Within rev-vdW-DF2//r²SCAN+rVV10, the reaction Sn-O-H* + SiH(NMe2)3 → Sn-O-SiH(NMe2)2* + HNMe2 (next cycle's ligand exchange; following O-H* + SnCl4 → O-SnCl3* + HCl and then O-SnCl3* + H2O → O-SnCl2(OH)* + HCl and then O-SnCl2(OH)* + H2O → O-SnCl(OH)2* + HCl and then O-SnCl(OH)2* + H2O → O-Sn(OH)3* + HCl; the grafted Sn is bonded to one O and one OH of the surface) on hydroxylated α-cristobalite SiO2(101) (single silanols, 4.9 OH/nm²) (1.63 nm² supercell) (remark: not checked against measurements; includes a rearrangement of the surface; the starting surface has a lower form) is found to have an adsorption energy prior to reaction (negative values indicate binding) of -1.03 eV.